Compound	Symmetry	System	Theory	Remark	Result
tetragonal W$_{6}$PtNi	P4/mmm, No. 123	neutral Ni-on-Pt antisite, 32-atom supercell, referenced to the pure elements	DFT-PBEsol	-	formation energy 0.86 eV
tetragonal Cu$_{5}$Al$_{2}$Si	I4/mmm, No. 139	(100) face, d$_{slab}$ = 3.8 Å	r²SCAN+D4	-	density of electronic states g(E) within roughly 0.2 eV on either side of the Fermi level 0.425 states/eV per atom
tetragonal Ca$_{2}$Pt$_{3}$PdAl$_{4}$	P$\bar{4}$m2, No. 115	Au-on-Pt substitution (4-fold site), sublattice concentration 1/12	AM05	-	density of electronic states g(E) within roughly 0.4 eV on either side of the Fermi level 0.495 states/eV per atom
monoclinic NiSe$_{4}$S$_{2}$F$_{2}$	Cm, No. 8	-	BEEF-vdW	doubtful: it includes the strain energy of another functional's geometry	ΔE$_{f}$ -0.49 eV/atom
Cd5S4Se	R-3m	-	DFT-PBEsol	-	density of electronic states g(E) within roughly 0.2 eV on either side of the Fermi level 0.106 states/eV per atom; Voigt–Reuss–Hill shear modulus 36.17 GPa; modulus of elasticity (Hill average) 94.51 GPa; elastic constant C$_{11}$ 127.1 GPa; elastic constant C$_{12}$ 57.29 GPa; elastic constant C$_{13}$ 59.63 GPa
orthorhombic CuPt$_{7}$Au	Imm2, No. 44	-	PET-OMAD-S (machine-learned potential)	-	Voigt–Reuss–Hill shear modulus 56.03 GPa; modulus of elasticity (Hill average) 156.1 GPa; highest phonon frequency at q = 0 for the cell used in the calculation 185.0 cm⁻¹; mixing energy relative to Pt$_{8}$Au and Cu$_{8}$Au in the Immm structure -37.94 meV atom⁻¹; Poisson's ratio ν$_{H}$ in the Hill approximation 0.393; polycrystalline longitudinal sound velocity 3.961 km s⁻¹
orthorhombic In$_{2}$BiTe	Cmcm, No. 63	(001) face, d$_{slab}$ = 12.3 Å	DFT-PBEsol	-	E$_{surf}$ 0.23 J/m^2
orthorhombic TaRhNi$_{2}$	Amm2, No. 38	-	DFT-PBEsol	-	density of electronic states g(E) within roughly 0.4 eV on either side of the Fermi level 0.485 states/eV per atom
orthorhombic TaPd$_{2}$	Immm, No. 71	-	r²SCAN+rVV10	-	density of electronic states g(E) within roughly 0.4 eV on either side of the Fermi level 0.558 states/eV per atom
monoclinic IrCo$_{5}$Al$_{6}$	C2/m, No. 12	-	vdW-DF2	-	density of electronic states g(E) within roughly 0.4 eV on either side of the Fermi level 0.461 states/eV per atom
orthorhombic Sr$_{2}$ZnO$_{3}$	Immm, No. 71	N-on-O substitution (next to 1 Zn), sublattice concentration 1/15	r²SCAN+D4	-	theoretical maximum bandgap in the neighbourhood of the Fermi energy 0.769 eV; theoretical electronic gap between occupied and empty levels 0.769 eV
tetragonal CaInAs	P4/nmm, No. 129	(110) face, d$_{slab}$ = 11.7 Å	DFT (r2SCAN)	-	E$_{surf}$ 0.43 J/m^2